DFT results

Formula	Space group	System	Method	Vacuum work function [eV]
WMo3	Fm-3m	(331) surface	DFT-r2SCAN	4.24
Ta6Mo5Mn	Immm	(123) surface	DFT-r2SCAN	4.63